Within PBEsol ΔSCF on r2SCAN+rVV10 geometries, a surface Co atom (bonded to 9 Co, and to Cl and Mo of the adsorbate; 0.1 Å above the adsorbate-free surface's top heavy atom; one of 2 alike) beside intact adsorbed MoOCl4 on bare Co(0001) (coverage 1.19 per nm²) (remark: its lab check passed, but had no case like this; its calibration, in a metal, may not carry over; at best metastable, as a reacted form is lower; about the mean of a spin-split line) is found to have a BE(Co 2p3/2) relative to the Fermi edge with single-line experimental calibration of 778.12 eV.